Computed values

formula & symmetry & system & functional & remark & result \\
\hline
HfZrO$_4$ & Pc, #7 & Co dopant on a Hf site (CoHf), polar orthorhombic phase, Hf and Zr in alternate (001) planes, charge +1, spin 1, about C1 symmetry, nucleus: Hf with 7 O at 2.01 to 2.55 Å, 4.09 Å from the atom with the most spin & DD-PBE0 on HSE06 geometries & a lower, rearranged state exists; the ground state is unsure & ∫(ρ↑ − ρ↓) dV over the atom's Voronoi cell -0.006 electrons \\
[Fe(C$_6$H$_5$O$_7$)(OH)(H$_2$O)$_2$]2- in aqueous media & - & octahedral, quintet, ligand bound by 1 alcohol OH and 2 carboxyl O, protonated at coordinated alcohol O; ligand, in any protonation state: citrate & ωB97M-V/SMD//B3LYP-D4 with no outer waters & - & IAO charge on Fe 1.38 e; net IAO charge of the citrate ligand -2.71 e; mean net charge per inner-sphere water molecule in the intrinsic atomic orbital basis 0.06 e; net IAO charge on coordinated hydroxide -0.79 e; highest IAO charge on any H atom 0.428 e; spin population at the Fe center 3.76 \\
amorphous Ga-Zn oxide (Ga:Zn = 5:1) & - & O atom (bonded to 3 Ga; 3.08 Å from the defect) at interstitial H (charge +1; as a hydroxyl; nearest metals Ga at 2.4 Å, Ga at 2.4 Å, Ga at 2.8 Å, Zn at 2.9 Å and Ga at 3.0 Å) & LAK on r2SCAN geometries & such values missed their lab check; a learned potential made the glass & ¹⁷O quadrupole coupling constant (C_Q) 5.33 MHz \\
a-InGaZnO$_4$ surface at a coverage of 6.9 OH/nm² & - & band of the skeletal bend at SiH2 bonded to N and O (mixed with the skeletal bend at N bonded to two C and Si; N-Si stretch of SiH2 bonded to N and O; one mode per cell) at the reacting site before the step O-H* + O-SiH2(NEt2)* → (O)2SiH2* + HNEt2 (earlier: SiH2(NEt2)2 binds at O-H and loses NEt2 as HNEt2), 1.2 nm² per periodic cell & r2SCAN+rVV10 & such values missed their lab check in r2SCAN+rVV10; one small patch, and a learned potential made the glass & harmonic frequency 415 cm-1; harmonic frequency with H replaced by D 370 cm-1 \\
amorphous In-Ga-Zn oxide (In:Ga:Zn = 3:1:1) & - & O atom (bonded to 1 In, 1 Ga and 2 Zn; 3.14 Å from the defect) at interstitial H (charge -1; as H on metal; nearest metals Zn at 1.6 Å, Ga at 1.8 Å, In at 3.1 Å, In at 3.3 Å and In at 3.3 Å) & DFT (r2SCAN) & such values missed their lab check; a learned potential made the glass; usually not the lowest form at this charge & ¹⁷O quadrupole coupling constant (C_Q) -2.44 MHz; η (EFG) 0.33 \\
silicon (111) with a full monolayer of OH, one on each top-layer atom & - & etch step (*Si)3Si(OH) + HBr(g) → (*Si)3SiBr + H2O(g) (HBr replacing OH), A$_{cell}$ = 1.15 nm² & RPBE//r2SCAN+rVV10 & r2SCAN+rVV10 missed its lab check on barriers; a higher saddle may lie on the way; the saddle covers only a later part of the step & forward barrier from the adsorbed state 0.80 eV \\
homogeneous gas reaction TiI4 + GeH2 → Ti(GeH2I)I3 (bond insertion) & - & - & transition-state theory with Eckart tunneling on PBE0-D3(BJ)//ωB97X-D3(BJ) & the same calculation in ωB97M-V missed its lab check on rates; in ωB97M-V at 300 °C it's limited by collisions, so only an upper bound; overstated, as the saddle lies below the reactants; may be far slower at low pressure & log₁₀ of the second-order rate constant (cm³ molecule⁻¹ s⁻¹) in the infinite-pressure limit at 100 °C -9.6; log₁₀ of the second-order rate constant (cm³ molecule⁻¹ s⁻¹) in the infinite-pressure limit at 200 °C -9.5; log₁₀ of the second-order rate constant (cm³ molecule⁻¹ s⁻¹) in the infinite-pressure limit at 300 °C -9.5; log₁₀ of the second-order rate constant (cm³ molecule⁻¹ s⁻¹) in the infinite-pressure limit at 400 °C -9.4 \\
a-GaZnO (Ga:Zn = 1:2) & - & O atom (bonded to 4 Zn; 2.89 Å from the defect) at an O vacancy (charge 0; the missing O was bonded to 1 Ga and 3 Zn; nearest metals Zn at 1.4 Å, Ga at 1.7 Å, Zn at 2.5 Å, Zn at 2.7 Å and Zn at 2.8 Å) & LAK on r2SCAN geometries & such values missed their lab check; a learned potential made the glass; the sign means little, as η is near 1 & ¹⁷O quadrupole coupling constant (C_Q) -2.63 MHz \\
4H-SiC & - & Al dopant on a C site (AlC), 4H structure, defect on C_h with net charge +1 and 2 unpaired electrons & PBEsol (partly with r2SCAN force constants) + T-matrix & not checked against measurements; the defect's scattering is probably a little low; a charged defect's resonance can depend on the cell's size; leaves out scattering by the defect's spin or reorientation; from a small supercell, whose images affect the defect strongly; sensitive to a small gap between the defect's levels & lowest phonon resonance frequency (sharp or broad resonance) in the scattering phase shifts 4.2 THz \\
a-InZnO (In:Zn = 1:1) & - & Zn atom (bonded to 4 O; 3.73 Å from the defect) at an O vacancy (charge 0; the missing O was bonded to 1 In and 2 Zn; nearest metals Zn at 1.4 Å, Zn at 1.7 Å, In at 1.9 Å, Zn at 3.4 Å and Zn at 3.5 Å) & HSE06 on r2SCAN geometries & such values missed their lab check; a learned potential made the glass & QCC C_Q for Zn-67 23.5 MHz \\
monoclinic (P21/c) Hf0.5Zr0.5O2 with Ga on 12.5% of the cation sites and compensating vacancies on 3.12% of the O sites & - & clamped to the polar phase's (111) plane at +2% biaxial strain, in its own lowest orientation, one quasi-random Hf14Zr14Ga4O62 cell & HSE06 on r2SCAN+rVV10 geometries & not checked against measurements; the polar phase is strongly distorted & energy relative to the polar orthorhombic Pca2_1 film 10.1 meV per formula unit \\
TiN(001)/monoclinic HfO$_2$(010)/TiN(001) capacitor & - & N atom (bonded to 6 Ti at 2.08 to 2.20 Å; 3.0 Å from the defect's centre; 2.1 Å into the electrode from the electrode's outer plane) at an N vacancy (4.2 Å into the electrode from the electrode's outer plane) in a stack & r2SCAN ΔSCF & atoms' shifts narrowly missed their lab check; one small model of the interface; the stack has a lower, rebuilt form & Fermi-level-referenced N 1s binding energy (calibrated with one measured line) 397.18 eV; E$_B$(N 1s) − mean E$_B$(N 1s, defect-free electrode interior) 0.15 eV \\
bixbyite Y$_2$O$_3$ & - & Si-H pair (Si$_{\mathrm{Y}}$–H$_{\mathrm{i}}$), charge +1, spin 1/2, on the Y site with 6 O at a mean 2.28 Å, about C1 symmetry, nucleus: Y with 6 O at 2.22 to 2.34 Å, 3.57 Å from the atom with the most spin & hybrid DFT (HSE06) & this charge is never the stable one & ∫(ρ↑ − ρ↓) dV over the atom's Voronoi cell 0.007 electrons; integrated s spin density inside the atomic PAW sphere 0.002 electrons; N$_p$↑ − N$_p$↓ in the atom's PAW sphere 0.004 electrons; d-projected spin magnetization within the atom's PAW sphere 0.007 electrons; f-orbital spin population in the atom's PAW sphere 0.001 electrons \\
Ge(110), with one H on each top Ge atom, after replacing 4.4 H per nm² by Cl & - & 1.36 nm² cell & r2SCAN+rVV10 & this method missed its lab check on level shifts & energy of the highest occupied electronic state in the slab's upper half, with the vacuum level at zero -5.58 eV; LUMO level of the upper half of the slab relative to vacuum -4.51 eV \\
InAlP2 (P-4m2) with Cd on 12.5% of the In sites (1.4×10²¹ cm⁻³) & - & ordered alloy, periodic array of neutral dopants, at the undoped r2SCAN lattice, no spin-orbit coupling & TASK on r2SCAN geometries & the same calculation in HSE06 missed its lab check & conductivity effective mass of the undoped host with the same number of holes in the rigid-band model 0.676 mₑ; bare plasma energy for the same number of holes in the rigid bands of the undoped host 1.67 eV \\
transition state for conversion of GeH$_4$ and CH$_3$CH(CH$_3$)OH into GeH$_3$OCH(CH$_3$)$_2$ and H$_2$ by homogeneous vapor-phase protonolysis & - & singlet pathway & ωB97X-D3(BJ) & - & magnitude of ν$_{imag}$ 1357 cm-1; bond length d_Ge–H of the additional bond between the two reacting species 2.05 Å; order of the additional germanium-hydrogen bond between the two reacting species from Mayer analysis 0.13; total Hirshfeld charge of the reactant 1 fragment -0.06 e \\
SnO2 & P42/mnm & rutile-type structure, in shear on (010) along [001], other stresses relaxed & HSE06 on r2SCAN geometries & on a coarse k-mesh that may miss the band edges & band gap at the r2SCAN maximum stress 2.30 eV \\
orthorhombic SrBi$_2$Ta$_2$O$_9$ & Cmc2$_1$, #36 & C dopant on a Ta site (CTa) & hybrid DFT (HSE06) & - & d$_{min}$(C–O), q = +3 1.27 Å; off-centre displacement of the C atom at charge +3 1.21 Å; d$_{min}$(C–O), q = -1 1.25 Å; off-centre displacement of the C atom at charge -1 1.25 Å \\
a-InGaO (In:Ga = 3:1) & - & O atom (bonded to 4 In; 3.51 Å from the defect) at an O vacancy (charge +2; the missing O was bonded to 4 In; nearest metals In at 2.5 Å, In at 2.6 Å, In at 2.7 Å, In at 2.8 Å and Ga at 2.9 Å) & LAK on r2SCAN geometries & such values missed their lab check; a learned potential made the glass; the sign means little, as η is near 1 & ¹⁷O quadrupole coupling constant (C_Q) 3.11 MHz \\
cubic diamond (C) & - & substitutional Hf (HfC), charge -1, spin 1/2, about D2d symmetry, nucleus: C with 4 C at 1.53 to 1.55 Å, 4.38 Å from the atom with the most spin, mean of 8 alike & PBEsol on HSE06 geometries & - & ¹³C Fermi contact term a 9.56 MHz; dipolar part of the ¹³C hyperfine interaction, (A∥ − A$_{iso}$)/2 0.30 MHz; ∫(ρ↑ − ρ↓) dV over the atom's Voronoi cell 0.003 electrons \\
wurtzite ZnO & P63mc & Cu on Zn's site next to interstitial Li, charge +1, spin 1/2, about C1 symmetry, nucleus: O with 1 Cu at 1.89 Å and 3 Zn at 1.98 to 2.04 Å, 1.89 Å from the atom with the most spin & hybrid DFT (HSE06) & - & isotropic hyperfine parameter a for ¹⁷O -23.9 MHz; anisotropic part b of the ¹⁷O hyperfine interaction (A∥ = a$_{iso}$ + 2b) -13.2 MHz; ¹⁷O quadrupole coupling constant -1.46 MHz; quadrupole asymmetry parameter 0.82; ∫(ρ↑ − ρ↓) dV over the atom's Voronoi cell 0.073 electrons; integrated s spin density inside the atomic PAW sphere 0.003 electrons \\
fluorinated α-Al$_2$O$_3$(0001) with 15.3 F/nm² & - & ligand transfer F* + BI3 → I* + BFI2, which hands I to a top Al atom (originally bonded to 3 O and 3 F), 1.37 nm² slab cell & transition-state theory on r2SCAN+rVV10 & this method missed its lab check on barriers; a surface atom is also pulled from its site & log10(rate/s⁻¹) per free site, from the gas at 1 Torr and 150 °C -30.0; log10(rate/s⁻¹) per free site, from the gas at 1 Torr and 250 °C -24.1; log10(rate/s⁻¹) per free site, from the gas at 1 Torr and 350 °C -20.0; log10(k/s⁻¹) from the adsorbed state at 150 °C -21.7; log10(k/s⁻¹) from the adsorbed state at 250 °C -15.1; log10(k/s⁻¹) from the adsorbed state at 350 °C -10.6 \\
TaN & P-62m & C trapped at a vacancy of Ta, the lowest of the inequivalent Ta sites, C next to 1 N, host N displaced off the lattice sites & DFT (r2SCAN) & not checked against measurements; the lowest interstitial has a host atom off its site, which may take a high barrier to reach; in the undisturbed crystal it would dissolve less, bind to vacancies much more strongly and perhaps move faster; includes the vacancy's move to another kind of site; a site further from the vacancy may bind it more & interstitial C–vacancy binding energy without zero-point correction (positive = attractive) -0.77 eV; interstitial C–vacancy binding energy including zero-point energy (positive = attractive) -0.76 eV \\
the reaction SiCl3N(C(CH3)(NCH3))(CH3)* → SiCl2N(C(CH3)(NCH3))(CH3)* + Cl* on Sc/Si-terminated ScSi(010) (axes c < a < b) & - & - & RPBE//rev-vdW-DF2 & no saddle, as the path falls straight to the products; a reactant or product has no intact minimum & peak energy of the proposed reaction pathway with respect to the gaseous reactant -0.38 eV \\
β-Si$_3$N$_4$(0001) (6.0 NH$_2$/nm², 6.0 NH/nm²) & - & Sb atom (in C4H10O2Sb; bonded to 2 O, and to N of the surface) of the adsorbed product of the step N-H* + Sb(OEt)3 → N-Sb(OEt)2* + EtOH, θ = 0.67 nm⁻² & r2SCAN on r2SCAN+rVV10 geometries & the product may have lower forms & ground-state q$_{Bader}$(Sb) 1.76 e \\
MFM capacitor at V = 0 (film: Pca21 ZrO$_2$ (001), both electrodes: Ta (110)) & - & t = 8 cation planes, Ta (bcc) strained to film, abrupt, single-domain, P relative to Fm-3m fluorite & TASK on r2SCAN+rVV10 geometries & the same calculation in r2SCAN+rVV10 missed its lab check; includes any change in the interface's bonding & change in electron Schottky barrier height on polarization reversal (P away from minus toward the electrode) -0.53 eV \\
Ru(10$\bar{1}$5) (stepped surface) with Ir on one top-plane Ru site & - & - & rev-vdW-DF2 & - & Ir z-coordinate relative to the top atoms of the clean slab (positive towards vacuum) 0.03 Å; distance of Ir from the ideal lattice position 0.03 Å; shortest Ir–Ru distance 2.55 Å; Bader effective charge of Ir -0.39 e; maximum displacement of the host atoms 0.02 Å \\
Ti$_2$AlC & P6$_3$/mmc, #194 & F at a vacancy trap on the Al sublattice, F in 3-fold Ti coordination & r2SCAN+rVV10 on rescaled r2SCAN geometries & not checked against measurements & interstitial F–vacancy binding energy without zero-point correction (positive = attractive) 1.80 eV; vacancy trap binding energy for the fluorine interstitial (attraction positive, r2SCAN ZPVE included) 1.78 eV \\
C_i near the SiO$_2$/4H-SiC(11$\bar{2}$0) interface & - & 0.7 Å inward from interface 2 in amorphous SiO$_2$, bonded to 1 C + 1 O at q = +2 and to 1 O + 2 Si at q = -2 & DFT (r2SCAN) & one site in one model; includes a wider rearrangement of the stack; the same calculation in HSE06 missed its lab check & trap energy E$_T$ − E$_V$ for the +2/0 transition, with E$_V$ of 4H-SiC 0.64 eV \\
T-phase (P42/nmc) HfO$_2$ (112) film with 8 layers of metal ions and vacuum on both sides & - & planes indexed using lattice constants 3.6, 3.6, 5.2 Å, after adsorption of 1 NH$_3$ on each face of the 36 Å² cell & LDA on r2SCAN+rVV10 geometries & not checked against measurements; the bare film is only metastable; it may have no barrier to the lower form; only metastable & E$_{ads}$ per NH$_3$ on the clean slab (negative if exothermic) -1.925 eV \\
gas-phase ion-pair formation e⁻ + WO2(NEt2)2 → WO2(NEt2)⁻ + NEt2⁺ (rearranged) + e⁻ & - & - & PBE0-D3(BJ)//ωB97X-D3(BJ) & not checked against measurements & thermochemical threshold E$_{th}$(0 K) 7.37 eV \\
Si0.5Ge0.5(100)-(2×1), with one Cl on each dimer atom & - & C atom (in C8H24HfN4; bonded to 3 H and N; C-N 1.48 Å; one of 2 alike) of reacted Hf(NMe2)4 (turned into C8H24ClHfN4 (with Cl from the slab, on Si)), coverage 0.82 per nm² & r2SCAN+rVV10 & one random arrangement of the alloy; other products may be lower & smallest bond length d(C–H) 1.08 Å; maximum C–H bond length 1.10 Å; height h above the top non-H atom of the adsorbate-free slab -0.3 Å \\